Computed values

We ran transition-state theory on r2SCAN+rVV10 on the reaction SiH(NMe2)3 → Si(NMe2)3* + H* (SiH(NMe2)3 = tris(dimethylamino)silane) at a full inhibitor layer of aniline (bound by aniline → C6H6N* + ½ H2; 2.0 per nm²) on clean (110) surface of tungsten (1.48 nm² supercell, gas pressure 10 Pa) (remark: not checked against measurements; assumes that the H is carried off; its electronic state is in doubt; with estimated vibrations) and found that its log10 of the net rate per site in s⁻¹, ignoring competing reactions (150 °C) is 0.9, its log10 of the net rate per site in s⁻¹, ignoring competing reactions (250 °C) is -0.1 and its log10 of the net rate per site in s⁻¹, ignoring competing reactions (350 °C) is -0.7.
When the reaction RuO4 → RuO3* + O* at a full inhibitor layer of hexanethiol (bound by HexSH → C6H13S* + ½ H2; 5.7 per nm²), less one molecule per cell, on bare Ru(0001) (1.57 nm² cell, gas at 10 Pa) is calculated with transition-state theory on rev-vdW-DF2//r2SCAN+rVV10 (remark: not checked against measurements; an unconfirmed saddle; its electronic state is in doubt; the product can fall back, so it assumes a further step that takes 1 s; with estimated vibrations), the log10 of the net rate per site in s⁻¹, ignoring competing reactions (150 °C) is 3.3, the log10 of the net rate per site in s⁻¹, ignoring competing reactions (250 °C) is 2.8 and the log10 of the net rate per site in s⁻¹, ignoring competing reactions (350 °C) is 2.4.
We ran transition-state theory on r2SCAN+rVV10 on the reaction Mo(CO)6 → Mo(CO)5* + CO at a full inhibitor layer of (dimethylamino)dimethyl(octyl)silane (bound by SiMe2(nOct)(NMe2) + H* → SiC10H23* + C2H7N; 2.7 per nm²), less one molecule per cell, on a-Al$_{2}$O$_{3}$ with an OH site density of 7.2 sites/nm² (1.11 nm² supercell, gas pressure 10 Pa) (remark: not checked against measurements; an unconfirmed saddle; one patch of a glass that a learned potential made; the separated products may be too high; the slab has a lower form; with estimated vibrations) and found that its log10 of the net rate per site in s⁻¹, ignoring competing reactions (150 °C) is -14.5, its log10 of the net rate per site in s⁻¹, ignoring competing reactions (250 °C) is -11.8 and its log10 of the net rate per site in s⁻¹, ignoring competing reactions (350 °C) is -9.9.
We ran transition-state theory on HSE06-D3(BJ)//r2SCAN+rVV10 on the reaction O-H* + MoO2Cl2 → O-MoO2Cl* + HCl at a full inhibitor layer of acetic acid (bound by AcOH + OH* → C2H3O2* + H2O; 3.4 per nm²), less one molecule per cell, on a-SiO$_{2}$ with an OH site density of 4.1 sites/nm² (1.45 nm² supercell, gas pressure 10 Pa) (remark: not checked against measurements; an unconfirmed saddle; one patch of a glass that a learned potential made; the separated products may be too high; the slab has a lower form; with estimated vibrations) and found that its log10 of the net rate per site in s⁻¹, ignoring competing reactions (250 °C) is 0.3, its log10 of the net rate per site in s⁻¹, ignoring competing reactions (400 °C) is 0.1 and its log10 of the net rate per site in s⁻¹, ignoring competing reactions (550 °C) is 0.0.
When the reaction [C6H6N]* + Mo(PhEt)2 → [C6H6N]Mo(PhEt)* + PhEt (Mo(PhEt)2 = bis(ethylbenzene)molybdenum) at a full inhibitor layer of aniline (bound by aniline → C6H6N* + ½ H2; 4.5 per nm²), less one molecule per cell, on pristine TiN(100) (1.78 nm² supercell, gas pressure 10 Pa) is calculated with transition-state theory on r2SCAN+rVV10 (remark: not checked against measurements; a structure isn't fully relaxed; no saddle was found; the products lie above the transition state; with estimated vibrations), the log10 of the net rate per site in s⁻¹, ignoring competing reactions (150 °C) is -12.8, the log10 of the net rate per site in s⁻¹, ignoring competing reactions (250 °C) is -10.1 and the log10 of the net rate per site in s⁻¹, ignoring competing reactions (350 °C) is -8.3.
When the reaction NH2* + APTES → C9H22NO3Si* + NH3 (APTES = (3-aminopropyl)triethoxysilane) on amorphous Si3N4 with 4.3 NH2 and 4.3 NH per nm² (1.16 nm² cell, gas at 10 Pa) is calculated with transition-state theory on r2SCAN+rVV10 (remark: this method missed its lab check on sticking probabilities; crowded by its periodic images; its edge-sharing tetrahedra may be unusually reactive; one patch of a glass that a learned potential made; the slab has a lower form; with estimated vibrations), the log10 of the net rate per site in s⁻¹, ignoring competing reactions (150 °C) is -7.3, the log10 of the net rate per site in s⁻¹, ignoring competing reactions (250 °C) is -6.4, the log10 of the net rate per site in s⁻¹, ignoring competing reactions (350 °C) is -5.8 and the log10 of the net rate per site in s⁻¹, ignoring competing reactions (450 °C) is -5.4.
When the reaction [I]* + Hf(NMe2)4 → NMe2* + [I]Hf(NMe2)3 (Hf(NMe2)4 = tetrakis(dimethylamido)hafnium) at a full inhibitor layer of iodoethane (bound by EtI → C2H5* + I*; 2.7 per nm²) on clean (111) surface of copper (1.48 nm² supercell, gas pressure 10 Pa) is calculated with transition-state theory on optB88-vdW//r2SCAN+rVV10 (remark: not checked against measurements; from a constrained structure, not a true saddle; with estimated vibrations), the log10 of the net rate per site in s⁻¹, ignoring competing reactions (150 °C) is -13.9, the log10 of the net rate per site in s⁻¹, ignoring competing reactions (250 °C) is -12.3 and the log10 of the net rate per site in s⁻¹, ignoring competing reactions (350 °C) is -11.1.
We ran transition-state theory on HSE06-D3(BJ)//r2SCAN+rVV10 on the reaction O-H* + Hf(NMe2)4 → O-Hf(NMe2)3* + HNMe2 (Hf(NMe2)4 = tetrakis(dimethylamido)hafnium) at a full inhibitor layer of CF3COOH (bound by CF3COOH + OH* → C2O2F3* + H2O; 4.2 per nm²), less one molecule per cell, on a-HfO$_{2}$ with an OH site density of 6.7 sites/nm² (1.19 nm² supercell, gas pressure 10 Pa) (remark: not checked against measurements; from a constrained structure, not a true saddle; one patch of a glass that a learned potential made; with estimated vibrations) and found that its log10 of the net rate per site in s⁻¹, ignoring competing reactions (150 °C) is -4.8, its log10 of the net rate per site in s⁻¹, ignoring competing reactions (250 °C) is -5.0 and its log10 of the net rate per site in s⁻¹, ignoring competing reactions (350 °C) is -5.0.
When the reaction Si(OH)(OtBu)3 → Si(OH)(OtBu)2* + OtBu* (Si(OH)(OtBu)3 = tris(tert-butoxy)(hydroxy)silane) on clean (110) surface of molybdenum (1.12 nm² supercell, gas pressure 10 Pa) is calculated with transition-state theory on r2SCAN+rVV10 (remark: this method missed its lab check on sticking probabilities; crowded by its periodic images; the adsorbed molecule has a nearly broken bond; with estimated vibrations), the log10 of the net rate per site in s⁻¹, ignoring competing reactions (150 °C) is 4.2, the log10 of the net rate per site in s⁻¹, ignoring competing reactions (250 °C) is 4.2, the log10 of the net rate per site in s⁻¹, ignoring competing reactions (350 °C) is 4.1 and the log10 of the net rate per site in s⁻¹, ignoring competing reactions (450 °C) is 4.1.
We ran transition-state theory on optB88-vdW//r2SCAN+rVV10 on the reaction MoOCl4 → MoOCl3* + Cl* on disordered RuO$_{2}$ adlayer on Ru(0001) with surface OH coverage of 3.8 per nm² (model of native RuOx on Ru) (1.57 nm² supercell, gas pressure 10 Pa) (remark: r2SCAN+rVV10 missed its lab check on sticking probabilities; a lower path may exist; a structure isn't fully relaxed; includes a rearrangement of the surface; its electronic state is in doubt; one patch of a glass that a learned potential made; the product can fall back, so it assumes a further step that takes 1 s; with estimated vibrations) and found that its log10 of the net rate per site in s⁻¹, ignoring competing reactions (150 °C) is -3.4, its log10 of the net rate per site in s⁻¹, ignoring competing reactions (250 °C) is -2.8, its log10 of the net rate per site in s⁻¹, ignoring competing reactions (350 °C) is -2.4 and its log10 of the net rate per site in s⁻¹, ignoring competing reactions (450 °C) is -2.4.
When the reaction O-H* + HfCl4 → O-HfCl3* + HCl on hydroxylated m-ZrO$_{2}$($\bar{1}$11) with 4.5 bridging OH/nm² (1.33 nm² supercell, gas pressure 10 Pa) is calculated with transition-state theory on HSE06-D3(BJ)//r2SCAN+rVV10 (remark: r2SCAN+rVV10 missed its lab check on sticking probabilities; a higher saddle may lie on the way; an unconfirmed saddle; includes a rearrangement of the surface; the saddle covers only part of the step; the saddle may be that of another motion; with estimated vibrations), the log10 of the net rate per site in s⁻¹, ignoring competing reactions (150 °C) is -1.8, the log10 of the net rate per site in s⁻¹, ignoring competing reactions (250 °C) is 1.5, the log10 of the net rate per site in s⁻¹, ignoring competing reactions (350 °C) is 3.6 and the log10 of the net rate per site in s⁻¹, ignoring competing reactions (450 °C) is 4.0.
When the reaction O-H* + HfCl4 → O-HfCl3* + HCl at a full inhibitor layer of bis(dimethylamino)dimethylsilane (bound by SiMe2(NMe2)2 + H* → SiC4H12N* + C2H7N; 3.1 per nm²), less one molecule per cell, on a-Ta$_{2}$O$_{5}$ with an OH site density of 4.7 sites/nm² (1.27 nm² supercell, gas pressure 10 Pa) is calculated with transition-state theory on r2SCAN+rVV10 (remark: not checked against measurements; one patch of a glass that a learned potential made; other bonds change too; the slab has a lower form; with estimated vibrations), the log10 of the net rate per site in s⁻¹, ignoring competing reactions (150 °C) is 3.0, the log10 of the net rate per site in s⁻¹, ignoring competing reactions (250 °C) is 2.3 and the log10 of the net rate per site in s⁻¹, ignoring competing reactions (350 °C) is 1.8.
We ran transition-state theory on optB88-vdW//r2SCAN+rVV10 on the reaction Si2H6 → SiH2(SiH3)* + H* on bare Si$_{0.5}$Ge$_{0.5}$(100) slab whose surface dimers are buckled with p(2×2) periodicity (1.22 nm² supercell, gas pressure 10 Pa) (remark: r2SCAN+rVV10 missed its lab check on sticking probabilities; a lower path may exist; one random arrangement of the alloy; the product can fall back, so it assumes a further step that takes 1 s) and found that its log10 of the net rate per site in s⁻¹, ignoring competing reactions (150 °C) is 2.9, its log10 of the net rate per site in s⁻¹, ignoring competing reactions (250 °C) is 2.1, its log10 of the net rate per site in s⁻¹, ignoring competing reactions (350 °C) is 0.3 and its log10 of the net rate per site in s⁻¹, ignoring competing reactions (450 °C) is -1.5.
We ran transition-state theory on rev-vdW-DF2//r2SCAN+rVV10 on the reaction HfCl4 → HfCl3* + Cl* at a full inhibitor layer of acetylacetone (enol) (bound by Hacac → C5H7O2* + ½ H2; 2.4 per nm²) on clean (111) surface of platinum (1.67 nm² supercell, gas pressure 10 Pa) (remark: not checked against measurements; the product can fall back, so it assumes a further step that takes 1 s; with estimated vibrations) and found that its log10 of the net rate per site in s⁻¹, ignoring competing reactions (150 °C) is -10.0, its log10 of the net rate per site in s⁻¹, ignoring competing reactions (250 °C) is -10.5 and its log10 of the net rate per site in s⁻¹, ignoring competing reactions (350 °C) is -10.7.
When the reaction MoCl5 → MoCl4* + Cl* at a full inhibitor layer of aniline (bound by aniline + OH* → C6H6N* + H2O; 2.7 per nm²) on a-TiO$_{2}$ with an OH site density of 4.1 sites/nm² (1.46 nm² supercell, gas pressure 10 Pa) is calculated with transition-state theory on rev-vdW-DF2//r2SCAN+rVV10 (remark: not checked against measurements; its electronic state is in doubt; one patch of a glass that a learned potential made; the product can fall back, so it assumes a further step that takes 1 s; with estimated vibrations), the log10 of the net rate per site in s⁻¹, ignoring competing reactions (250 °C) is -0.2, the log10 of the net rate per site in s⁻¹, ignoring competing reactions (400 °C) is -3.3 and the log10 of the net rate per site in s⁻¹, ignoring competing reactions (550 °C) is -5.2.
When the reaction MoCl5 → MoCl4* + Cl* at a full inhibitor layer of acetic acid (bound by AcOH → C2H3O2* + ½ H2; 6.8 per nm²) on clean (0001) surface of cobalt (1.47 nm² supercell, gas pressure 10 Pa) is calculated with transition-state theory on r2SCAN+rVV10 (remark: not checked against measurements; a product has no bond to the surface, and might desorb; each molecule is taken to wait as the bound ion; from a constrained structure, not a true saddle; the adsorbed precursor is ionized, so this holds only at about one per cell; the inhibitors move aside, over an unknown barrier; the product can fall back, so it assumes a further step that takes 1 s; with estimated vibrations), the log10 of the net rate per site in s⁻¹, ignoring competing reactions (250 °C) is -4.3, the log10 of the net rate per site in s⁻¹, ignoring competing reactions (400 °C) is -4.1 and the log10 of the net rate per site in s⁻¹, ignoring competing reactions (550 °C) is -5.8.